Computed values

Q: What does TASK give for InAsO3 (#160)?
A: The electron effective mass is 0.45 m0.

Task: estimate the RPA@r²SCAN result for the lithium barium tin oxide Li2BaSnO4 (#121).
Answer: formation energy from the elements -2.28 eV per atom